{"formula": "ordered K₀.₅Na₀.₅AlSb₄", "sg": "P2₁/m, #11", "xc": "r2SCAN's bands fitted to HSE06's (with spin-orbit coupling)", "band gap used in the calculation (HSE06 with spin-orbit coupling) [eV]": 0.66}
{"formula": "RuTiTe", "sg": "F4̄3m, #216", "case": "temperature: 300, bands: hse06, carriers: holes, doping: 19", "xc": "r2SCAN's bands fitted to HSE06's (with spin-orbit coupling)", "band gap used in the calculation (HSE06 with spin-orbit coupling) [eV]": 1.60}
{"formula": "Cu₂Co₂Ti₃Sb₄", "sg": "P4̄m2, #115", "case": "temperature: 300, bands: hse06, carriers: electrons, doping: 19", "xc": "r2SCAN's bands fitted to HSE06's (with spin-orbit coupling)", "band gap used in the calculation (HSE06 with spin-orbit coupling) [eV]": 0.54}
{"formula": "Be2Sn2AsP3", "sg": "C2", "xc": "r2SCAN's bands fitted to HSE06's (with spin-orbit coupling)", "band gap used in the calculation (HSE06 with spin-orbit coupling) [eV]": 1.45}
{"formula": "VCu₂CsTe₄", "sg": "C2, #5", "case": "temperature: 600, bands: hse06, carriers: holes, doping: 19", "xc": "r2SCAN's bands fitted to HSE06's (with spin-orbit coupling)", "band gap used in the calculation (HSE06 with spin-orbit coupling) [eV]": 1.17}
{"formula": "Mg₇Si₂Bi₂", "sg": "R3̄m, #166", "case": "temperature: 900, bands: hse06, carriers: holes, doping: 19", "xc": "r2SCAN's bands fitted to HSE06's (with spin-orbit coupling)", "band gap used in the calculation (HSE06 with spin-orbit coupling) [eV]": 0.12}
{"formula": "Na2In2Bi2Sb5As", "sg": "Pmn21", "xc": "r2SCAN's bands fitted to HSE06's (with spin-orbit coupling)", "band gap used in the calculation (HSE06 with spin-orbit coupling) [eV]": 0.48}
{"formula": "BiTeI", "sg": "R-3m", "case": "temperature: 600, bands: hse06, carriers: electrons, doping: 19", "xc": "r2SCAN's bands fitted to HSE06's (with spin-orbit coupling)", "band gap used in the calculation (HSE06 with spin-orbit coupling) [eV]": 0.45}
{"formula": "Nb₃Bi₂Te₅", "sg": "I4̄3m, #217", "case": "temperature: 600, bands: hse06, carriers: electrons, doping: 19", "xc": "r2SCAN's bands fitted to HSE06's (with spin-orbit coupling)", "band gap used in the calculation (HSE06 with spin-orbit coupling) [eV]": 0.83}
{"formula": "Ba₃As₂O₈", "sg": "R3̄m, #166", "case": "temperature: 900, bands: hse06, carriers: electrons, doping: 19", "xc": "r2SCAN's bands fitted to HSE06's (with spin-orbit coupling)", "band gap used in the calculation (HSE06 with spin-orbit coupling) [eV]": 6.27}
{"formula": "BiCdBaNa", "sg": "F4̄3m, #216", "case": "temperature: 300, bands: hse06, carriers: holes, doping: 19", "xc": "r2SCAN's bands fitted to HSE06's (with spin-orbit coupling)", "band gap used in the calculation (HSE06 with spin-orbit coupling) [eV]": 0.34}
{"formula": "half-Heusler SnNiTi", "sg": "F4̄3m, #216", "xc": "r2SCAN's bands fitted to HSE06's (with spin-orbit coupling)", "band gap used in the calculation (HSE06 with spin-orbit coupling) [eV]": 0.60}
{"formula": "MoSc₆O₁₂", "sg": "R3̄, #148", "xc": "r2SCAN's bands fitted to HSE06's (with spin-orbit coupling)", "band gap used in the calculation (HSE06 with spin-orbit coupling) [eV]": 3.79}
{"formula": "AlAgGeTe₄", "sg": "I4̄, #82", "case": "temperature: 600, bands: hse06, carriers: holes, doping: 19", "xc": "r2SCAN's bands fitted to HSE06's (with spin-orbit coupling)", "band gap used in the calculation (HSE06 with spin-orbit coupling) [eV]": 0.71}
{"formula": "SnBeCuAgTe₄", "sg": "I4̄, #82", "case": "temperature: 600, bands: hse06, carriers: electrons, doping: 19", "xc": "r2SCAN's bands fitted to HSE06's (with spin-orbit coupling)", "band gap used in the calculation (HSE06 with spin-orbit coupling) [eV]": 0.68}
{"formula": "stannite Cu2CdSiTe4", "sg": "I-42m", "xc": "r2SCAN's bands fitted to HSE06's (with spin-orbit coupling)", "band gap used in the calculation (HSE06 with spin-orbit coupling) [eV]": 1.22}